Simulation summary

Formula	Space group	Case	Method	Remark	Result
gaseous GeEtCl3	-	name: trichloro(ethyl)germane	G0W0@ωB97X-D3(BJ)//ωB97X-D3(BJ)	not checked against measurements	binding energy of the occupied level numbered 12 from the HOMO, degenerate sets counted once 21.4 eV; binding energy of the occupied level numbered 13 from the HOMO, degenerate sets counted once 25.0 eV; binding energy of the occupied level numbered 14 from the HOMO, degenerate sets counted once 25.0 eV; binding energy of the occupied level numbered 15 from the HOMO, degenerate sets counted once 26.3 eV
bixbyite In2O3	Ia-3	vacancy of In next to a vacancy of O, on the In site with 6 O neighbours at a mean 2.19 Å, net spin 1 μB at charge +2 and 0 μB at charge +1	DD-r2SCAN	one charge is never the lowest (negative U)	ΔQ (+2/+1) 3.39 amu^½ Å; maximum atomic displacement between charge states +2 and +1 0.13 Å
amorphous Al2O3 on an amorphous InGa3Zn2O8 substrate	-	Al atom (bonded to 1 H at 1.64 Å and 3 O at 1.72 to 1.78 Å; bonded to the added H; 1.8 Å into the amorphous Al2O3 from the interface) at an O vacancy with added 2 H (charge +2; 0.1 Å into the amorphous Al2O3 from the interface) in a stack	r2SCAN ΔSCF on HSE06 geometries	atoms' shifts narrowly missed their lab check; one small model of the interface; includes a wider rearrangement of the stack; the frozen core made Al's shifts 12% off in test molecules	ΔBE(Al 2p) vs. the interior mean of defect-free amorphous Al2O3 0.50 eV
a 4-layer stack of GaS in AbbA CaaC AccA CaaC stacking	-	sites lettered from the bottom, anions in capitals	DFT-LDA	not checked against measurements	lattice constant (fixed at the monolayer value) 3.532 Å; change in electrostatic potential from the bottom vacuum to the top vacuum 23.2 mV; out-of-plane 2D polarisation (positive upwards) 0.205 pC/m
short-circuited Pt(111)/wurtzite AlN(0001)/Pt(111) capacitor	-	8 cation planes thick, fcc Pt strained to fit the film, single domain, with 1/3 F added for each outermost cation at its top interface, polarized away from the top interface	RPBE on r2SCAN+rVV10 geometries	the same calculation in HSE06 missed its lab check; an interface reacted	electron injection barrier at the electrode from which the polarization points away 2.64 eV; electron barrier height for polarization directed toward the interface 3.08 eV; hole injection barrier at the electrode from which the polarization points away 1.71 eV; Φp (P pointing toward the interface) 1.27 eV
β-Ga2O3	C2/m	Li_Ga-S_O complex, charge -2, on the O site with 3 Ga at 1.84 to 1.94 Å and the Ga site with 4 O at 1.84 to 1.87 Å, atom: S with 2 Ga at 2.24 Å, 1 Li at 2.27 Å and 2 O at 2.86 to 2.87 Å, part of the defect	PBEsol ΔSCF on r2SCAN geometries	such values missed their lab check, which had only other elements	S 2p core-level shift with respect to S_O in the 0 charge state -1.51 eV
MoN	Pnma	Mg migration by the interstitial mechanism, axes b < c < a	PBEsol on r2SCAN geometries	not checked against measurements; the perfect host can distort, which makes this less sure	Em along [010] 2.42 eV; Em (3D) 2.97 eV; highest saddle-point energy along the Mg diffusion path relative to bulk Mg 9.70 eV
3C-SiC	F-43m	Sc on Si's site, net spin 0 μB at charge +1 and 1 μB at charge 0	DD-r2SCAN	the spin is unsure; may be a broken-symmetry spin state; from an extrapolated curve; such barriers missed their lab check, and real ones can be far lower	hole capture barrier Eb (classical, CCD, initial charge state q = 0) 0.03 eV; activation barrier for capture of a hole at charge 0, Marcus model 0.03 eV
perovskite CaTiO3 with 4 Sr for Ca and 4 Hf for Ti in 8 formula units	-	one quasi-random cell, stress-free, space group P1	r2SCAN+rVV10	not checked against measurements	CN_eff(Sr) 9.4; maximum atomic displacement of Sr relative to its ideal position 0.22 Å; mean distance between titanium and its coordinating neighbours 1.946 Å; shortest nearest-neighbour bond length at Ti sites 1.814 Å; CN_eff(Ti) 5.4; maximum atomic displacement of Ti relative to its ideal position 0.20 Å
wurtzite BeO	P6_3mc	point defect Er_Be	HSE06 hybrid DFT	the host's gap may be too narrow; the carriers may be the host's own; this method missed its lab check; 4f levels left out	charge-state transition level (+/0) referenced to the VBM 7.80 eV; charge-state transition level (+/0) under the CBM 1.77 eV
F on O's site in amorphous In-Ga-Zn oxide (In:Ga:Zn = 2:3:1)	-	at an O site originally bonded to In at 2.05 Å, In at 2.08 Å, In at 2.11 Å	DD-PBE0	a learned potential made the glass; not checked against measurements; one site in one model	Fermi level, counted upwards from the conduction band minimum, at which the ion takes two electrons and parts into a neutral O vacancy and a distant ion (charge +1) 0.05 eV
rhombohedral perovskite AlLaO3	-	interstitial vanadium, most stable configuration on the diffusion path	r2SCAN meta-GGA	rough, as the host's stress is far from linear; a rival form or path lies close; not checked against measurements	relaxation volume at charge +2, Fermi level at the top of the valence band 19.1 Å³; relaxation volume in charge state +2 with the Fermi level at the conduction band minimum 17.2 Å³
zinc-blende GaAs	F-43m	Se on As's site next to a vacancy of As, net spin 1 μB at charge +1 and 0 μB at charge 0	HISS	one charge is never the lowest (negative U); one vibration describes it poorly; from an extrapolated curve; such values missed their lab check	Huang–Rhys factor on the q = +1 potential energy surface, starting from the q = 0 structure 67
Ga-Zn-O in the amorphous phase (Ga:Zn at. ratio 1:5)	-	Ga atom (bonded to 4 O; 2.85 Å from the defect) at an O vacancy (charge +2; the missing O was bonded to 2 Ga and 1 Zn; nearest metals Zn at 2.3 Å, Ga at 2.9 Å, Ga at 2.9 Å, Zn at 3.0 Å and Zn at 3.2 Å)	r2SCAN meta-GGA	such values missed their lab check; a learned potential made the glass; includes a lasting rearrangement of the glass	⁷¹Ga quadrupolar coupling constant C_Q -14.9 MHz; asymmetry parameter η of the electric field gradient tensor 0.38
Zn2SnO4 (P4122) with Mo on 12.5% of the Sn sites (1.5×10²¹ cm⁻³)	-	periodic array of neutral dopants, at the undoped r2SCAN lattice, no spin-orbit coupling	LAK on r2SCAN geometries	not checked against measurements	M_rms·V_cell for dopant scattering of electrons (q = 0.81 Å⁻¹, states 1.69 eV from Ec) 38 eV Å³
TiSi2	Cmcm	freestanding [100]-oriented nanowire, 1.47 nm in diameter,, Ti14Si28 per period, 42 atoms in total	PBEsol on rescaled r2SCAN geometries	this method missed its lab check on elements' work functions	Φ 4.30 eV
H interstitial in amorphous In-Al-Zn-O (In:Al:Zn = 3:1:2)	-	number of atoms: 154, sample index: 4	DD-PBE0	a learned potential made the glass; the activation energy is too high, to judge by measurements on In-Ga-Zn oxides	effective long-range hopping barrier with the deepest site as energy zero, charge +1 1.36 eV
(Ca, W):HfO2, antipolar orthorhombic Pbca, Ca/(all cations) = 6.25%, W/(all cations) = 6.25%	-	zero pressure, one Hf28Ca2W2O64 SQS	HSE06 on r2SCAN+rVV10 geometries	not checked against measurements	calculated energy band gap (counting any defect levels) 3.88 eV
gaseous BBr3(NHMe2)	-	name: tribromo(dimethylamine)boron	ωB97X-D3(BJ)	-	zero-point vibrational energy (ZPVE) 2.844 eV
reaction Ni(iPr-dad)2* → Ni(iPr-dad)* + iPr-dad* on Ni/Si-terminated NiSi(111) precovered with 7.8 Ni per nm²	-	1.54 nm² cell, iPr-dad: 1,4-diisopropyl-1,4-diazabutadiene	rev-vdW-DF2	DFT didn't follow the whole path	Ni-N bond length in the transition state (breaking bond) 2.69 Å; absolute value of the transition-state imaginary frequency, frozen slab 104 cm^-1; net charge on the adsorbate at the saddle point (Bader partitioning) -0.55 e; ZPVE correction to the forward barrier height -0.09 eV
amorphous Si3N4 with 4.3 NH2 and 4.3 NH per nm²	-	C atom (in C11H20O2; bonded to 4 C; C-C 1.52 to 1.54 Å) of reacted 2,2,6,6-tetramethyl-3,5-heptanedione (enol) (inserted into a surface Si-N bond), coverage 0.43 per nm²	r2SCAN+rVV10	one small patch, and a learned potential made the glass; the surface is metastable, as it has a lower form; other products may be lower	height relative to the topmost heavy atom of the surface before adsorption 2.3 Å
hexagonal BN	-	Al_B-B_N complex, at the measured lattice, charge +3, spin 1/2, about Cs symmetry, nucleus: B with 3 N at 1.43 to 1.55 Å, 2.47 Å from the atom with the most spin	DD-PBE0 on HSE06 geometries	-	¹¹B Fermi contact term A_iso 13.0 MHz; A_dip(¹¹B) (A∥ = A_iso + 2A_dip) -0.99 MHz; nuclear quadrupole coupling constant of ¹¹B 3.59 MHz; spin density integrated over the atom's Voronoi cell 0.027 electrons
N2H4(ads) on CO-precovered Ru(0001) with a CO areal density of 9.8 × 10^14 cm⁻²	-	cell cross-section 1.02 nm^2	r2SCAN+rVV10//rev-vdW-DF2	the same calculation in rev-vdW-DF2 missed its lab check on clean surfaces	adsorption energy (negative values indicate binding) -2.50 eV; change in adsorption energy relative to the clean surface (positive = weaker binding) -0.59 eV
AlN	-	point defect N_i, total magnetization (μB): 1 for q = +2, 2 for q = +1	r2SCAN meta-GGA	one charge would lose its carrier to a band; this method missed its lab check	charge-state transition level (2+/+) referenced to the VBM -0.02 eV; charge-state transition level (2+/+) under the CBM 4.93 eV